{"compound": "Ag2Cs2MgS4Zn", "space_group": "C222", "method": "SCAN", "remark": "doubtful: it includes the strain energy of another functional's geometry", "energy of mixing from CsMgAgS2 and CsZnAgS2 in the Cmme structure [meV/atom]": -2.049}